Simulation summary

Q: What does GGA-PBEsol give for YSc₂InN₄ (Pmm2, no. 25)?
A: The longest Y bond length in the first coordination shell is 2.383 Å.

Q: What does GGA-PBE give for YScNb₂O₈ (P1, no. 1) (-1% uniaxial strain parallel to [010])?
A: The longest Y bond length in the first coordination shell is 2.379 Å and the mean transverse strain ε_trans is 0.260 %.

Task: estimate the GGA-PBE result for Y₂GaSn₂As (Amm2, no. 38) (-2.4% uniaxial strain parallel to [100]).
Answer: longest Y bond length in the first coordination shell 3.462 Å and mean transverse strain ε_trans 0.661 %

Q: What does GGA-PBEsol give for M'-yttrium orthotantalate (P2/c, no. 13) (-1% uniaxial strain parallel to [001])?
A: The longest Y bond length in the first coordination shell is 2.505 Å and the mean transverse strain ε_trans is 0.323 %.